Calculated properties

- K2Mg2SbBi (I-4m2): HSE computed E_gap 1.40 eV
- 6H-Ba4Ta2O9 (P6_3/m, #176), +2.4% uniaxial deformation along [1-100], cell otherwise fixed: LC-ωPBE computed E_gap 10.88 eV
- Mg-Fe-Ga compound Mg2Fe3Ga (R-3m, #166): HSE computed E_gap 0.00 eV
- Ni1 O6 Se1 Sr2 (I4/m, #87): r²SCAN (remark: not the ground state) computed E_gap 1.06 eV
- niobium tungsten rhenium sulfide (Nb2WReS8) (Pmm2, #25): PBEsol+DMFT computed E_gap 0.00 eV
- TlGeBiI6 (P312), on the lattice of CsGeBiI6: HSE computed E_gap 2.75 eV
- lithium manganese arsenide (LiMnAs) (P4/nmm, #129): DFT-LDA (remark: not the ground state) computed E_gap 0.00 eV
- zirconium molybdenum tin selenide (ZrMoSnSe6) (P3m1, #156): PBEsol+DMFT computed E_gap 0.00 eV
- H2 O6 P2 Zr1 (P-3m1, #164): HSE06+D3 computed E_gap 6.17 eV
- Sc-Co-Ru compound Sc10CoRu (P-1, #2): HSE computed E_gap 0.00 eV
- Cl1 O1 Sc1 (Pmmn, #59): HSE06+D3(BJ) computed E_gap 6.00 eV
- MnFe3CoNi3 (Imm2), on the lattice of MnFe3PtNi3: GGA-PBEsol computed E_gap 0.00 eV
- Re-Ir compound Re3Ir (Pm-3m, #221): rSCAN computed E_gap 0.00 eV
- antiperovskite Sr3SnO (Pm-3m), -3% biaxial strain in the (001) plane, other dimensions held: GGA-PBEsol computed E_gap 0.00 eV
- O2 Te1 Y2 (I4/mmm, #139), (110) in-plane biaxial strain of +1%: DD-PBE0 computed E_gap 1.84 eV
- Na2CN2 (C2/m), -1% biaxial strain in the (001) plane: r²SCAN (remark: doubtful: the differences between the cells may be largely numerical noise or rounding) computed E_gap 3.82 eV